Simulation summary

formula  case  method  remark  result
cluster of 4 Cu atoms on the 2×1-reconstructed Si(100) surface with one Cl adsorbed on each dimer atom  minimum-energy configuration found, non-reacted with the surface  rev-vdW-DF2  the same calculation in r2SCAN+rVV10 missed its lab check; an atom lies within the surface; includes the cost of raising sunken adatoms to the surface; rests on an intact structure that is metastable against reacting with the surface  per-atom dissociation energy of the supported cluster into isolated adatoms 0.54 eV; detachment energy of one atom to an isolated adatom 0.79 eV
6-atom Fe cluster on α-cristobalite SiO2(101) with 4.9 F per 100 Å²  minimum-energy configuration found, non-reacted with the surface  PBEsol  the same calculation in r2SCAN+rVV10 missed its lab check  per-atom dissociation energy of the supported cluster into isolated adatoms 3.08 eV; ΔE per atom relative to bulk metal 2.48 eV; average binding energy per atom of the supported cluster, free-atom reference (positive = bound) 3.18 eV